Simulation summary

1. CsAuHgTe2 in Cmme: MACE-MPA-0 (machine-learned potential) volume 40 Å³ per atom
2. NiPtAl2 in P4/mmm, -1.6% uniaxial strain along [001]: DFT (LDA) density of states within about 0.2 eV of the Fermi level 0.400 states/eV per atom, mean Fermi velocity 6.919 10⁵ m/s
3. hexagonal ZrO in P-62m, +1.8% shear strain between [0001] and [1-100]: DFT-r2SCAN lowest optical phonon at the zone centre (negative if imaginary) 189.7 cm⁻¹
4. YZrGe in P4/nmm: MS0 density of states within about 0.2 eV of the Fermi level 0.752 states/eV per atom
5. ordered Ti2Si0.5Sn0.5 in C2/m: DFT-HSE06 volume 17 Å³ per atom
6. Al3BP3As in Pmm2: DFT-PBEsol (remark: without LO-TO splitting) highest zone-center phonon frequency 641 cm⁻¹
7. Ti4IrAu in P4/mmm: PET-OMat-S (machine-learned potential) formation energy -0.5 eV per atom
8. SrCaC2O6 in R-3: DFT-PBEsol static dielectric constant 11